1. Pt3Al (I4/mcm), Ru substituting for Al, 1 in 8: TM D(E) averaged from about 0.4 eV below to about 0.4 eV above E_F 0.672 states/eV per atom, spin polarisation near the Fermi level 5.61 %, net spin magnetization integrated over the cell 3.741 μB, maximum local spin moment 1.939 μB
2. V₂CS₂ (P3̄m1, #164), neutral S_C defect, 35-atom supercell: LDA D(E) averaged from about 0.4 eV below to about 0.4 eV above E_F 0.465 states/eV per atom
3. Nb₂TiK₃O₉ (P3̄m1, #164), neutral Oᵢ defect, 30-atom supercell: r²SCAN D(E) averaged from about 0.4 eV below to about 0.4 eV above E_F 0.000 states/eV per atom
4. AlAu₂Sr₂ (Fdd2, #43), neutral Oᵢ defect, 30-atom supercell: BLYP D(E) averaged from about 0.4 eV below to about 0.4 eV above E_F 0.511 states/eV per atom
5. β1-Cu3Al (Fm-3m), Li substituting for Cu (next to 4 Al and 4 Cu), 16.7% Li: LDA D(E) averaged from about 0.4 eV below to about 0.4 eV above E_F 0.270 states/eV per atom
6. AlGa₂Ni₃ (P3̄m1, #164), Si_Ga defect, 1 out of 12: AM05 D(E) averaged from about 0.4 eV below to about 0.4 eV above E_F 0.420 states/eV per atom
7. YTi2Co2 (I4/mmm): LDA D(E) averaged from about 0.4 eV below to about 0.4 eV above E_F 0.869 states/eV per atom
8. Ag3Br2Cl3 (Cm): GGA-PBEsol D(E) averaged from about 0.4 eV below to about 0.4 eV above E_F 0.400 states/eV per atom, mixing energy relative to Ag₃Cl₅ and Ag₃Br₅ in the C2/m structure -0.051 meV/atom